Calculated properties

amorphous SiO2 with a surface OH density of 4.1 nm⁻², band of the antisymmetric C-H stretch of CH3 bonded to C (2 modes per cell) at the reacting site after the step O-H* + (O)2Hf(NEtMe)2* → (O)3Hf(NEtMe)* + HNEtMe (earlier: Hf(NEtMe)4 binds at O-H and loses NEtMe as HNEtMe, then the grafted group loses NEtMe as HNEtMe to another O-H), 1.5 nm² surface cell
functional: r2SCAN+rVV10
remark: not checked against measurements; one small patch, and a learned potential made the glass; the product may have lower forms
integrated IR absorption intensity per cell, polarised along the surface normal: 22 km/mol